Calculated properties

ScPdSn in F-43m | MS2 | volume: 21.4 Å³ per atom
Mg2Zr3Cu in P4/mmm | r2SCAN | formation energy: 0.03 eV per atom
tetragonal ZrPt2Cu in No. 139 | HSE06 | density of states within about 0.2 eV of the Fermi level: 0.329 states/eV per atom | mean Fermi velocity: 6.508 10⁵ m/s
orthorhombic SrEuIr4Ge4 in No. 65 | MACE-MPA-0 (machine-learned potential) | volume: 19.3 Å³ per atom
tetragonal ordered Cd0.2Zn0.8S0.2Te0.8 in No. 82 | PBEsol | theoretical smallest direct gap: 1.120 eV
triclinic ordered Sr1.5Ca2.5RuN4 in No. 1 | SevenNet-0 (machine-learned potential) | formation energy: -0.59 eV per atom
Mn3FeNi2 in P4/mmm, +1.5% biaxial strain in the (110) plane | r2SCAN | strain normal to the (110) plane: 1.373 %
rhombohedral Mg2Hg5S7 in No. 160 | HSE06 (remark: without LO-TO splitting) | highest zone-center phonon frequency: 381 cm⁻¹
monoclinic ordered Ba2Se0.5S2.5 in No. 8 | r2SCAN | static dielectric constant: 17.8
orthorhombic Sn5Ge2Pb3 in No. 44 | optB88-vdW | density of states within about 0.2 eV of the Fermi level: 0.213 states/eV per atom
rhombohedral AgGaTe2 in No. 160 | HSE03 | density of states within about 0.2 eV of the Fermi level: 0.141 states/eV per atom
rhombohedral La2SbTe in No. 166 | HSE06 | lowest optical phonon at the zone centre (negative if imaginary): 95.95 cm⁻¹
cubic Cs2KAuF6 in No. 225 | PBEsol (remark: doubtful: a missing or small moment may come from starting with too little spin, or none) | lowest optical phonon at the zone centre (negative if imaginary): -199.4 cm⁻¹
W3MoSO7 in Pm | PET-OMAD-S+D3(BJ) (machine-learned potential) | volume: 12.0 Å³ per atom
tetragonal MgRuAs in No. 129 | MACE-MPA-0 (machine-learned potential) | volume: 17.2 Å³ per atom
rhombohedral Cs5CuSbAs in No. 160 | PET-MAD-S 1.6 (machine-learned potential) | volume: 41.3 Å³ per atom
orthorhombic BaPtTlSn2 in No. 44 | r2SCAN+SOC | theoretical band gap: 0.00 eV
Ru2Cu in I4/mmm | r2SCAN | theoretical band gap: 0.00 eV
orthorhombic ordered Mg0.4Cd0.4Zn0.2Te in No. 44 | r2SCAN | hole mass (harmonic mean over directions): 0.338 m_e
RbNiAsF6 in P3, on the lattice of RbNiSbF6 | PBEsol | theoretical band gap: 1.41 eV
Hf2ZnN in R-3m, -1.2% biaxial strain in the (0001) plane | r2SCAN | density of states within about 0.2 eV of the Fermi level: 0.358 states/eV per atom | energy relative to the unstrained cell: 4.282 meV/atom | mean in-plane stress, positive in tension: -3.683 GPa
rhombohedral In4BP5 in No. 160 | PBEsol (remark: without LO-TO splitting) | highest zone-center phonon frequency: 709 cm⁻¹
orthorhombic Y2Ir2Li in No. 71 | N12 | volume: 19.3 Å³ per atom
tetragonal CaZn2GaSi in No. 107, fixed SrZn2GaSi cell | HSE06 (remark: without LO-TO splitting) | highest zone-center phonon frequency: 327 cm⁻¹